CuPdPt2Sc4 in R-3m, #166 by BEEF-vdW => density of states within about 0.2 eV of the Fermi energy 0.674 states/eV per atom
AlTaK2O6 in Fm-3m, #225 by WC => density of states within about 0.2 eV of the Fermi energy 0.605 states/eV per atom
Bi2ZnO6 in C2/m, #12 by rSCAN => density of states within about 0.2 eV of the Fermi energy 0.116 states/eV per atom
Lu3Ru2Al in P4/mmm, -2.4% biaxial strain in the (001) plane by mBEEF => density of states within about 0.2 eV of the Fermi energy 0.506 states/eV per atom
Au2Zr2C in R-3m, #166 by vdW-DF-cx => density of states within about 0.2 eV of the Fermi energy 0.465 states/eV per atom
VMn2Ge in P4/mmm, +2.4% biaxial strain in the (100) plane by AM05 => density of states within about 0.2 eV of the Fermi energy 0.814 states/eV per atom, average Fermi velocity 2.224 10⁵ m/s, spin polarisation near the Fermi level -70.47 %, maximum site-projected spin moment 0.678 Bohr magnetons
TiIr in P4/mmm, -0.8% uniaxial strain along [001] by vdW-DF-cx => density of states within about 0.2 eV of the Fermi energy 0.977 states/eV per atom, average Fermi velocity 4.227 10⁵ m/s, uniaxial normal stress (compression negative) -1.757 GPa
ZrTaSnS6 in Cm by LAK => density of states within about 0.2 eV of the Fermi energy 0.250 states/eV per atom
IrRb4S4 in C2/m, #12, with the lattice vectors of Cs4IrS4 by PBEsol+SOC => density of states within about 0.2 eV of the Fermi energy 0.579 states/eV per atom, maximum site-projected spin moment 1.206 Bohr magnetons, largest single-atom μ_orb (magnitude) 0.329 Bohr magnetons
CuCoRuTa in Pmmm, #47 by HISS => density of states within about 0.2 eV of the Fermi energy 0.326 states/eV per atom, spin polarisation near the Fermi level 15.60 %, maximum site-projected spin moment 1.844 Bohr magnetons
SnInNiPd in P4mm, #99, under uniaxial strain of -3.6% in the [001] direction by SCAN => density of states within about 0.2 eV of the Fermi energy 0.369 states/eV per atom, average Fermi velocity 6.741 10⁵ m/s
AlB2-type TaB2 in P6/mmm by WC => density of states within about 0.2 eV of the Fermi energy 0.338 states/eV per atom, average Fermi velocity 8.697 10⁵ m/s
fcc iridium, biaxially strained by +3% in the (110) plane by DFT (PBEsol) => density of states within about 0.2 eV of the Fermi energy 0.989 states/eV per atom, average Fermi velocity 7.335 10⁵ m/s, energy relative to the unstrained structure 60.37 meV/atom, average in-plane stress (tensile positive) 21.52 GPa
Ga2Pt4TaSc in P-6m2, #187 by HSE12s+SOC => density of states within about 0.2 eV of the Fermi energy 0.339 states/eV per atom
MoCr4 in R-3m, #166, with the lattice vectors of V4Mo by DFT-LDA => density of states within about 0.2 eV of the Fermi energy 0.869 states/eV per atom
V2PdCu in P4/mmm, +4.5% shear strain between [001] and [110] by hybrid DFT (HSE06) => density of states within about 0.2 eV of the Fermi energy 0.602 states/eV per atom, average Fermi velocity 4.207 10⁵ m/s, energy relative to the unstrained structure 9.460 meV/atom, tangential stress 5.097 GPa
Li5ZrSc4 in P4/mmm, #123 by DFT (PBEsol) => density of states within about 0.2 eV of the Fermi energy 1.316 states/eV per atom, Hill-averaged shear modulus GH 21.71 GPa, E_VRH 55.37 GPa, elastic stiffness coefficient c11 57.15 GPa, elastic stiffness coefficient c12 33.84 GPa, elastic stiffness coefficient c13 33.51 GPa
Fe2AsCl in R3m, #160 by DFT (PBEsol) => density of states within about 0.2 eV of the Fermi energy 0.604 states/eV per atom, average Fermi velocity 1.296 10⁵ m/s, spin polarisation near the Fermi level -34.54 %, maximum site-projected spin moment 2.812 Bohr magnetons
CuNi4La2Si3 in P-4m2, #115, biaxially strained by -1.5% in the (110) plane by DFT (PBEsol) => density of states within about 0.2 eV of the Fermi energy 0.675 states/eV per atom, energy relative to the unstrained structure 1.954 meV/atom, average in-plane stress (tensile positive) -1.607 GPa
NiZrAs in Cmcm, #63, biaxially strained by +0.8% in the (001) plane by TASK => density of states within about 0.2 eV of the Fermi energy 0.706 states/eV per atom
rhodium dioxide in R-3m, #166, with the lattice vectors of CoO2 by MS-B86bl => density of states within about 0.2 eV of the Fermi energy 0.525 states/eV per atom, average Fermi velocity 1.372 10⁵ m/s, spin polarisation near the Fermi level -46.14 %, maximum site-projected spin moment 0.622 Bohr magnetons
InPdSb4 in P4/mmm, #123 by TM => density of states within about 0.2 eV of the Fermi energy 0.443 states/eV per atom
Cu2Pd6B in Fm-3m, #225, +3% (001) biaxial strain, out-of-plane dimension fixed by OFR2 => density of states within about 0.2 eV of the Fermi energy 0.551 states/eV per atom
ZnNiFeTi in F-43m, #216, with the lattice vectors of TiFeNiAl by PBEsol+SOC => density of states within about 0.2 eV of the Fermi energy 0.317 states/eV per atom, maximum site-projected spin moment 0.000 Bohr magnetons
Ba2SrScO6 in Fm-3m, at 2 GPa by OFR2 => density of states within about 0.2 eV of the Fermi energy 1.515 states/eV per atom
InPd7 in I4/mmm, #139, uniaxial [001] strain of -4.5%, laterally clamped by DFT (PBEsol) => density of states within about 0.2 eV of the Fermi energy 1.208 states/eV per atom, uniaxial normal stress (compression negative) -11.83 GPa
CuLi8 in C2/m, #12 by DFT (r2SCAN) => density of states within about 0.2 eV of the Fermi energy 0.395 states/eV per atom
AsSe2 in R-3m, #166 by HSE06+D3(BJ) => density of states within about 0.2 eV of the Fermi energy 0.405 states/eV per atom
LaPt2Ni in P4/mmm by MS2 => density of states within about 0.2 eV of the Fermi energy 0.760 states/eV per atom, average Fermi velocity 3.402 10⁵ m/s
TiWS2Se2 in P-6m2, #187, biaxially strained by -1.2% in the (0001) plane by GFN1-xTB (tight binding) (remark: doubtful: it relaxed to a cell whose proportions differ from the given one's by over 8%) => density of states within about 0.2 eV of the Fermi energy 0.822 states/eV per atom, energy relative to the unstrained structure 3.150 meV/atom, average in-plane stress (tensile positive) -2.390 GPa
Ag2Ba3P4 in C2/m, #12 by HISS (remark: doubtful) => density of states within about 0.2 eV of the Fermi energy 0.304 states/eV per atom
NiMo4Ru in P3m1, #156, external pressure of 10 GPa by vdW-DF-cx => density of states within about 0.2 eV of the Fermi energy 0.943 states/eV per atom